DFT results

At the r²SCAN level, Sr3LaPt2 (space group C2/m) shows a mean Bader charge on strontium atoms of 1.11 e, a mean Bader charge on lanthanum atoms of 1.30 e and a mean Bader charge on platinum atoms of -2.32 e. At the r²SCAN level, intermetallic TiTaPdCu (space group P4mm) shows an electric field gradient V_zz at Ti of 1.63 ×10²¹ V/m², a η_Q(Ti) of 0.00, an unsigned quadrupole coupling constant (QCC) of Ti of 9.76 MHz, a highest nuclear quadrupole resonance frequency of titanium of 2.09 MHz, an electric field gradient V_zz at Ta of 8.67 ×10²¹ V/m² and a η_Q(Ta) of 0.00. At the r²SCAN level, intermetallic CaLaPd2Zn2 (space group P-3m1) shows a hyperbolic window width of 0.00 eV and a ⟨ε_2^inter⟩ (800–2500 nm) of 33. At the r²SCAN level, Sc2Pd6B (space group R-3m) shows a NN Pd–B separation of 2.09 angstrom and a NN Sc–Pd separation of 2.83 angstrom. At the HSE06 level, Ba3As2P (space group P-62m) shows a calculated band-gap energy of 0.99 eV. According to r²SCAN, the silver tin arsenide AgSn5As4 (space group I4/mmm) has a calculated electronic band gap E_g with SOC included of 0.00 eV. According to r2SCAN+rVV10, Rb2GeBr2F4 (space group I4/mmm) has a calculated band-gap energy of 4.41 eV. At the r2SCAN+rVV10 level, K2InP2S7 (space group C2/m) shows a mean Bader charge on potassium atoms of 0.85 e, a mean Bader charge on indium atoms of 1.45 e, a mean Bader charge on phosphorus atoms of 1.50 e and a mean Bader charge on sulfur atoms of -0.88 e. According to r2SCAN+rVV10, the cesium rubidium potassium antimonide CsRbKSb (space group P-3m1) has an E_hull of 23 meV/atom, a cohesive energy of 1.89 eV/atom, a ρ_calc of 3.32 g/cm^3 and a formation enthalpy with spin-orbit coupling of -0.559 eV/atom. At the r2SCAN + spin-orbit coupling level, Ba3BeON2 (space group P4/mmm) shows a magnitude of the valence-band spin splitting of 0.00 meV, a valence-band spin-splitting coefficient α of 0.00 eV Å, a spin splitting of the conduction band of 0.00 meV and a conduction-band spin-splitting coefficient α of 0.00 eV Å. According to r²SCAN, the copper gold selenide CuAuSe4 (space group P2/c) has an absorptive part of the interband relative permittivity at 0.5 eV of 1.4, an absorptive part of the interband relative permittivity at 0.75 eV of 17, an absorptive part of the interband relative permittivity at 1 eV of 24, an absorptive part of the interband relative permittivity at 1.25 eV of 23, an absorptive part of the interband relative permittivity at 1.5 eV of 17 and an absorptive part of the interband relative permittivity at 2 eV of 12. According to r2SCAN+rVV10, (O2)RuF5 (space group Immm) has a Ru-4d N(E_F) per eV per Ru atom of 0.072, an O-2p N(E_F) per eV per O atom of 1.31 and a F-2p N(E_F) per eV per F atom of 0.007. According to r²SCAN, intermetallic Ti3FePt12 (space group P4/mmm) has a calculated band-gap energy of 0.00 eV. According to r²SCAN, WIrPt (space group Imm2) has an electronic density of states at the Fermi level N(E_F) of 0.52 per eV per atom. According to r²SCAN, SrP2O6 (space group P21/c) has a bulk modulus B of 49 GPa. According to r²SCAN, the yttrium manganese gallium carbide Y2Mn2Ga2C (space group C2/m) has a magnetic moment of 0.00 Bohr magnetons per atom. According to r²SCAN, intermetallic Y2PdCu3 (space group Pmm2) has an average volume per atom of 18.7 Å^3/atom. According to r2SCAN+rVV10, intermetallic Y3Bi (space group P42/n) has a magnetic moment of 0.00 Bohr magnetons per atom. According to r²SCAN, HfZr3Ag2 (space group P4mm) has a hafnium 5d occupation number per atom of 3.0, a Hf 5d-band center vs. E_F (occupied states) of -1.78 eV, a zirconium 4d occupation number per atom of 3.1, a Zr 4d-band center vs. E_F (occupied states) of -1.62 eV, a silver 4d occupation number per atom of 9.7 and an Ag 4d-band center vs. E_F (occupied states) of -5.48 eV. According to r²SCAN, the lead thorium nitride PbTh2N2 (space group I4/mmm) has an absorptive part of the interband relative permittivity at 3 eV of 13 and an absorptive part of the interband relative permittivity at 5 eV of 7.4. According to HSE06, SnB5O7F3 (space group Cmc21) has a calculated direct band gap of 6.45 eV, a calculated electronic band gap E_g with SOC included of 6.15 eV and a calculated minimum vertical band gap in the presence of SOC of 6.24 eV. According to r²SCAN, CaCu3Ge (space group Cmcm) has a lightness (L*) of 84, a CIELAB a* of 0.00, a CIE b* of 6 and a C*_ab of 6. At the r2SCAN + spin-orbit coupling level, C10H8Cu2N8 (space group P21/c) shows a magnitude of the valence-band spin splitting of 0.00 meV, a valence-band spin-splitting coefficient α of 0.00 eV Å, a spin splitting of the conduction band of 0.00 meV and a conduction-band spin-splitting coefficient α of 0.00 eV Å. According to r²SCAN, intermetallic LaMgInSn (space group Pmmm) has an ε_1 at 633 nm of -12 and an imaginary part of the dielectric function at 633 nm of 19.